{"formula": "a-Si₃₀Al₅.₆Ti₁.₉O₄₃.₁N₁₉.₄", "xc": "DFT (r2SCAN)", "remark": "a learned potential made the glass", "formation energy [eV per atom]": -2.289}
{"formula": "amorphous Si95Ca5 oxynitride with 52% N", "xc": "r2SCAN with HSE06's shift", "remark": "a learned potential made the glass", "calculated Tauc band gap [eV]": 5.27, "refractive index at 633 nm": 1.799}
{"formula": "amorphous Ge26Te38S18Se18", "xc": "r2SCAN with HSE06's shift", "remark": "a learned potential made the glass", "refractive index at 1550 nm": 3.182}
{"formula": "amorphous antimony-selenium-sulfur (7 at.% Sb, 37 at.% Se and 56 at.% S)", "xc": "r2SCAN+rVV10", "remark": "a learned potential made the glass", "mass density [g/cm^3]": 3.179, "elastic modulus [GPa]": 10.9, "average nearest-neighbor bond length [Å]": 2.261, "formation energy [eV per atom]": 0.0656}
{"formula": "a-La-Te-O (cation ratio La:Te = 27:73)", "xc": "r2SCAN with HSE06's shift", "remark": "a learned potential made the glass", "calculated Tauc band gap [eV]": 3.76, "refractive index at 633 nm": 2.066}
{"formula": "a-Sn-Si-W-O (cation ratio Sn:Si:W = 57:25:18)", "xc": "r2SCAN+rVV10", "remark": "a learned potential made the glass", "mass density [g/cm^3]": 5.380, "elastic modulus [GPa]": 79.4, "avg. CN of cations": 5.07, "average nearest-neighbor bond length [Å]": 1.924, "formation energy [eV per atom]": -2.09}
{"formula": "a-Si₂₄.₂Mg₁₄.₈O₅₆.₇N₄.₃", "xc": "hybrid DFT (HSE06)", "remark": "a learned potential made the glass", "calculated electronic gap counting tail states [eV]": 4.57}
{"formula": "a-Al-Ge-Zr-O (cation ratio Al:Ge:Zr = 62:27:11)", "xc": "r2SCAN with HSE06's shift", "remark": "a learned potential made the glass", "calculated Tauc band gap [eV]": 5.18, "refractive index at 633 nm": 1.776}
{"formula": "a-Al-Ge-O (cation ratio Al:Ge = 50:50)", "xc": "r2SCAN+rVV10", "remark": "a learned potential made the glass", "mass density [g/cm^3]": 3.836, "elastic modulus [GPa]": 95.3, "avg. CN of cations": 4.50, "average nearest-neighbor bond length [Å]": 1.797, "formation energy [eV per atom]": -2.38}
{"formula": "a-Hf₁₁.₇Zr₁₁.₇Al₉.₅Si₄.₉O₄₄.₈N₁₇.₄", "xc": "r2SCAN with HSE06's shift", "remark": "a learned potential made the glass", "calculated Tauc band gap [eV]": 3.71, "refractive index at 633 nm": 2.166}
{"formula": "amorphous Mg/Ge-doped SiO₂ (12 cation % Mg and 6 cation % Ge)", "xc": "r2SCAN with HSE06's shift", "remark": "a learned potential made the glass", "calculated Tauc band gap [eV]": 6.04, "refractive index at 633 nm": 1.504}
{"formula": "amorphous antimony-tellurium-selenium (25 at.% Sb, 35 at.% Te and 40 at.% Se)", "xc": "r2SCAN+rVV10", "remark": "a learned potential made the glass", "mass density [g/cm^3]": 5.424, "elastic modulus [GPa]": 18.4, "average nearest-neighbor bond length [Å]": 2.719, "formation energy [eV per atom]": -0.0584}
{"formula": "a-La-Y-Ta-O (cation ratio La:Y:Ta = 40:39:21)", "xc": "r2SCAN with HSE06's shift", "remark": "a learned potential made the glass", "calculated Tauc band gap [eV]": 5.08, "refractive index at 633 nm": 2.053}
{"formula": "amorphous silicon-carbon-oxygen-hydrogen (11 at.% Si, 69 at.% C, 7 at.% O and 13 at.% H, density 2.649 g/cm³)", "xc": "r2SCAN+rVV10", "remark": "a learned potential made the glass", "elastic modulus [GPa]": 298, "⟨CN⟩": 3.38, "average nearest-neighbor bond length [Å]": 1.583, "formation energy [eV per atom]": 0.100, "p [GPa]": 7.7}
{"formula": "a-Hf-La-O (cation ratio Hf:La = 51:49)", "xc": "r2SCAN+rVV10", "remark": "a learned potential made the glass", "mass density [g/cm^3]": 7.755, "elastic modulus [GPa]": 105, "avg. CN of cations": 6.58, "average nearest-neighbor bond length [Å]": 2.310, "formation energy [eV per atom]": -3.77}
{"formula": "amorphous germanium-antimony-selenium (44 at.% Ge, 20 at.% Sb and 36 at.% Se)", "xc": "r2SCAN with HSE06's shift", "remark": "a learned potential made the glass", "refractive index at 1550 nm": 4.104}
{"formula": "a-(Zr₀.₆₃Si₀.₂₉Hf₀.₀₈)O₂", "xc": "r2SCAN with HSE06's shift", "remark": "a learned potential made the glass", "calculated Tauc band gap [eV]": 5.31, "refractive index at 633 nm": 1.984}
{"formula": "a-SiC₁.₅₆₄ (density 2.315 g/cm³)", "xc": "r2SCAN+rVV10", "remark": "a learned potential made the glass", "elastic modulus [GPa]": 193, "average nearest-neighbor bond length [Å]": 1.841, "formation energy [eV per atom]": 0.467, "p [GPa]": -5.9}
{"formula": "a-(Sn₀.₇₁Si₀.₂₉)O₂", "xc": "DFT (r2SCAN)", "remark": "a learned potential made the glass", "ε(0)": 11.1}
{"formula": "amorphous Al37Hf36Si27 oxynitride with 10% N", "xc": "DFT (r2SCAN)", "remark": "a learned potential made the glass", "ε(0)": 11.5}
{"formula": "amorphous Hf49Ti23Zr16Sc12 oxide", "xc": "r2SCAN with HSE06's shift", "remark": "a learned potential made the glass", "calculated Tauc band gap [eV]": 4.44, "refractive index at 633 nm": 2.168}
{"formula": "a-Al₁₇.₆Y₁₃.₄Hf₁₀.₉O₃₇.₈N₂₀.₃", "xc": "r2SCAN with HSE06's shift", "remark": "a learned potential made the glass", "calculated Tauc band gap [eV]": 3.78, "refractive index at 633 nm": 2.101}
{"formula": "amorphous gallium-germanium-selenium (27 at.% Ga, 11 at.% Ge and 62 at.% Se)", "xc": "r2SCAN+rVV10", "remark": "a learned potential made the glass", "mass density [g/cm^3]": 4.651, "elastic modulus [GPa]": 32.9, "⟨CN⟩": 3.03, "average nearest-neighbor bond length [Å]": 2.425, "formation energy [eV per atom]": -0.464}
{"formula": "amorphous Si/Lu-doped Al₂O₃ (13 cation % Si and 8 cation % Lu)", "xc": "r2SCAN with HSE06's shift", "remark": "a learned potential made the glass", "calculated Tauc band gap [eV]": 5.90, "refractive index at 633 nm": 1.679}